DFT-r2SCAN gives MgAu6 in P4/mmm a states at Fermi level with spin-orbit coupling of 0.29 per eV per atom.

DFT-r2SCAN predicts that Ir2AuGa2 in P4/mbm has a states at Fermi level with spin-orbit coupling of 0.40 per eV per atom.

DFT-r2SCAN gives NNi$_{3}$Pt in Pm-3m, no. 221 a states at Fermi level with spin-orbit coupling of 0.96 per eV per atom and a cohesive energy with spin-orbit coupling of 4.75 eV/atom.

DFT-r2SCAN predicts that CoGeHf$_{4}$ in P4/mcc, no. 124 has a states at Fermi level with spin-orbit coupling of 1.11 per eV per atom.

DFT-r2SCAN predicts that InPt$_{2}$Sr$_{6}$ in Immm, no. 71 has a states at Fermi level with spin-orbit coupling of 0.61 per eV per atom.

DFT-r2SCAN predicts that AcB$_{12}$Sr in Fm-3m, no. 225 has a states at Fermi level with spin-orbit coupling of 0.07 per eV per atom.

DFT-r2SCAN gives Mg$_{2}$Pt$_{3}$Zn$_{4}$ in C2/m, no. 12 a states at Fermi level with spin-orbit coupling of 0.29 per eV per atom and a cohesive energy with spin-orbit coupling of 3.30 eV/atom.

DFT-r2SCAN predicts that AsPtTm in P6$_{3}$/mmc, no. 194 has a states at Fermi level with spin-orbit coupling of 0.21 per eV per atom.

r2SCAN+rVV10 gives Bi$_{3}$Ca$_{3}$Ga in Pnma, no. 62 a states at Fermi level with spin-orbit coupling of 0.08 per eV per atom.

DFT-r2SCAN predicts that AlPdPtZn in F-43m, no. 216 has a states at Fermi level with spin-orbit coupling of 0.36 per eV per atom.

DFT-r2SCAN predicts that Ca$_{2}$PtSi$_{3}$ in P6/mmm, no. 191 has a states at Fermi level with spin-orbit coupling of 0.26 per eV per atom and a cohesive energy with spin-orbit coupling of 4.72 eV/atom.

DFT-r2SCAN predicts that NiPt$_{2}$ in Immm, no. 71 has a states at Fermi level with spin-orbit coupling of 1.05 per eV per atom and a cohesive energy with spin-orbit coupling of 5.01 eV/atom.

r2SCAN+rVV10 predicts that Ag$_{2}$NaSrTe$_{4}$ in I4mm, no. 107 has a states at Fermi level with spin-orbit coupling of 0.16 per eV per atom.

DFT-r2SCAN predicts that Co$_{2}$Pt$_{3}$Rh$_{3}$ in Pmmm, no. 47 has a states at Fermi level with spin-orbit coupling of 0.81 per eV per atom and a cohesive energy with spin-orbit coupling of 5.14 eV/atom.

r2SCAN+rVV10 predicts that Ag$_{4}$GaTe$_{5}$ in I4/m, no. 87 has a states at Fermi level with spin-orbit coupling of 0.47 per eV per atom.

r2SCAN+rVV10 predicts that BaBi$_{4}$Br$_{2}$O$_{6}$ in I4/mmm, no. 139 has a states at Fermi level with spin-orbit coupling of 0.14 per eV per atom.